Computed values

## SrIr2As2 (I4/mmm)
PET-OMAD-S (machine-learned potential) results
V/N: 20 Å³ per atom